First-principles data

vdW-DF-cx predicts that a (1 0 0)-oriented GeO2 surface (#96) (7.5 Å film) has a conduction band minimum below the vacuum level of 5.25 eV.